Simulation summary

binary-encounter-Bethe (BEB) theory on G0W0 levels//ωB97X-D3(BJ) gives gaseous TiH3Cl (name: chlorotrihydridotitanium) (remark: not checked against measurements) a total electron-impact ionization cross section at 100 eV of 8.17 Å², a total electron-impact ionization cross section at 200 eV of 6.41 Å², a total electron-impact ionization cross section at 500 eV of 3.74 Å² and a total electron-impact ionization cross section at 1000 eV of 2.26 Å².
HISS + transition-state theory with a kT/h prefactor gives a Ga dangling bond back-bonded to three N atoms near the interface of SiO2 on the polar faces of Al0.25Ga0.75N (0.6 Å into the Al0.25Ga0.75N from interface 1, the metal face, (0001), of Al0.25Ga0.75N against SiO2, total charge 0, reaction: Ga-H + H′2 → Ga-H′ + HH′) (remark: one path at one site in one model; more than one step, with one saddle converged; not checked against measurements) a log10 k_f (k_f in s⁻¹, ZPE-corrected) at 125 °C of 4.8, a log10 k_f (k_f in s⁻¹, ZPE-corrected) at 400 °C of 8.3, a log10 k_r (s⁻¹, ZPE-corrected, T = 125 °C) of 4.8 and a log10 k_r (s⁻¹, ZPE-corrected, T = 400 °C) of 8.3.
DFT-HSE06 gives an Ir-on-Hf substitution in monoclinic HfO2 (charge +2, spin 3/2, about C1 symmetry, nucleus: Hf with 7 O at 2.02 to 2.40 Å, 3.39 Å from the atom with the most spin) (remark: hardly checked against measurements for such a metal; the ground state is unsure; the isotropic part lacks core polarization) an isotropic hyperfine coupling constant of ¹⁷⁷Hf of 5.18 MHz and a ¹⁷⁷Hf dipolar HFC A_dip (A∥ = A_iso + 2A_dip) of 0.63 MHz.
RPBE on r2SCAN geometries predicts that the recoil ejection of Ga from the surface of reconstructed β-Ga2O3(010) without any termination (kicked atom Ga (4 Ga-O bonds to the surface, height 0.29 Å below the highest atom), launched at 50° to the outward surface normal, azimuth random among open directions, cell area 1.37 nm², 0 K) (remark: not checked against measurements) has a frozen-geometry removal energy E_rem of neutral Ga of 9.94 eV.